Computed values

Crystal; System; Theory; Remark; E_TS relative to the gas-phase reactant [eV]
NH3* → NH2* + H* on Mo(110) precovered with 1.8 CH2CHCH2/nm²; surface cell area 1.12 nm²; rev-vdW-DF2; "this method missed its lab check on clean surfaces' barriers; any barrier to entering the layer is left out"; -0.30